Computed values

| crystal | case | functional | remark | result |
|---|---|---|---|---|
| amorphous phase of In-Ga-Zn-O with 1:1:4 cation stoichiometry | In atom (neighbours O at 2.02, 2.12, 2.14, 2.17 and 2.26 Å; nearest metal Zn at 3.02 Å), quenched, defect-free, sample ID 2 | HSE06 ΔSCF on r2SCAN geometries | not checked against measurements; a learned potential made the glass | In 3d XPS binding energy shift vs. the mean over In atoms in the defect-free film -0.23 eV |
| non-crystalline Ga2O3 | reaction Ga-O + H2O → Ga-OH + H-O of one molecule with one Ga-O bond, at one 1.79 Å bond picked for a low product, with the attacked Ga bonded to 4 O, and the leaving O to 2 Ga at an angle of 103° to the bond, before the molecule comes | r2SCAN+rVV10 | a learned potential made the glass | net atomic charge on the attacked Ga (Bader) 1.90 e; Bader charge of the leaving oxygen -1.23 e |
| the gas-phase reaction CI2 → CI + I | - | CCSD(T)//PBE0-D3(BJ) | - | bond dissociation enthalpy at 298 K 195.5 kJ/mol |
| bare copper(111) | MoCl5 adsorbed on a full inhibitor layer of butanethiol (bound by BuSH → C4H9S* + ½ H2; 6.1 per nm²), less one molecule per cell,, 1.48 nm² periodic slab, gas held at 10 Pa | transition-state theory on optB88-vdW//r2SCAN+rVV10 | not checked against measurements; each molecule is taken to wait as the bound ion; it binds more strongly between the inhibitors; the adsorbed precursor is ionized, so this holds only at about one per cell; with estimated vibrations | log10 θ_eq of the intact molecule at 400 °C, neglecting reactions -1.5 |